First-principles data

compound; space group; method; plasma frequency [eV]; rms Fermi velocity ⟨v_F²⟩^(1/2) [×10⁵ m/s]; resistivity–mean free path product (ρλ) [×10⁻¹⁶ Ω m²]; ħω_p,min [eV]; largest principal value of ωp [eV]; ρ0λ along the best axis [×10⁻¹⁶ Ω m²]
IrLa2Mg4Ru; Amm2, orthorhombic; r2SCAN; 2.84; 3.10; 20.9; 2.22; 3.47; 13.8